Simulation summary

At the HSE06 on r²SCAN geometries level, a Ga atom (bonded to 4 O at 1.83 to 1.90 Å) in InGaZnO4 (amorphous, low density, 4.75 g/cm³) (quenched, defect-free, sample ID 7) (remark: such values missed their lab check; a learned potential made the glass) shows a C_Q(⁷¹Ga) of -19.0 MHz.
According to r²SCAN+rVV10//rev-vdW-DF2, the ligand-dissociation step Ru(cyclo[CH2CHCHCHCHCH])* ⟶ Ru* + cyclo[CH2CHCHCHCHCH]* at the Ru(10-15) surface (remark: the same calculation in rev-vdW-DF2 missed its lab check; DFT didn't follow the whole path) has an E_a from the adsorbed reactant of 1.23 eV.
According to rev-vdW-DF2//r²SCAN+rVV10, the etch step (*O)2SiF2 + CH3F(g) → (*O)SiF3 + *OCH3 (CH3F breaking the Si-O back bond) on SiO2(0001) (α-quartz, 9.7 geminal SiOH/nm²) (1.44 nm² supercell) (remark: not checked against measurements) has a reactant adsorption energy (negative if bound) of -0.41 eV, a ΔE (separated reactants → product) of 1.56 eV and a product energy relative to the separated reactants at the best site found of 0.64 eV.
According to HSE06 ΔSCF on r²SCAN+rVV10 geometries, a C atom (bonded to 3 H and C; one of 3 alike) of intact adsorbed NEt3 on hydroxylated monoclinic HfO2(-111), with 2.3 terminal OH and 2.3 bridging OH per nm² (coverage 0.76 per nm²) (remark: not checked against measurements) has a core-level C 1s binding-energy shift (relative to C bonded to 3 H and C in gaseous NEt3) of -0.06 eV.
At the HSE06-D3(BJ)//r²SCAN+rVV10 level, the reaction O-H* + MoO2Cl2 → O-MoO2Cl* + HCl at a full inhibitor layer of (dimethylamino)trimethylsilane (bound by SiMe3(NMe2) + H* → SiC3H9* + C2H7N; 3.0 per nm²), less one molecule per cell, on hydroxylated m-ZrO2(-111) with 4.5 bridging OH/nm² (1.33 nm² surface unit cell) (remark: not checked against measurements; from a constrained structure, not a true saddle; the products lie above the transition state) shows an E_TS − E(separated reactants) of -2.18 eV and a ΔE‡ shift of the TS level by the inhibitor (inhibited − uninhibited, best site on each) of 0.15 eV.
At the transition-state theory on r²SCAN+rVV10 level, the reaction BCl3 → BCl2* + Cl* on silicon (100) surface, 2×1 dimer reconstruction, with one hydrogen atom on each dimer atom (at a gas pressure of 10 Pa, in a 1.18 nm² simulation cell) (remark: this method missed its lab check on sticking probabilities; with estimated vibrations) shows a log10(r_net / s⁻¹) per site at 150 °C, competing reactions neglected of -20.4, a log10(r_net / s⁻¹) per site at 250 °C, competing reactions neglected of -16.4, a log10(r_net / s⁻¹) per site at 350 °C, competing reactions neglected of -13.7 and a log10(r_net / s⁻¹) per site at 450 °C, competing reactions neglected of -12.1.
According to LDA, (Ba, Mo) co-doped monoclinic ZrO2 (P21/c) with 6.25% Ba and 6.25% Mo on the cation sites (fully relaxed Zr28Ba2Mo2O64 supercell, one special quasi-random structure) (remark: not checked against measurements) has a one third of the trace of the optical dielectric tensor of 5.57.
At the optB88-vdW//rev-vdW-DF2 level, SiCl3CH3* → CH3* + SiCl3* on Mo(110) (remark: not checked against measurements) shows a reaction energy with each species adsorbed separately of -1.47 eV.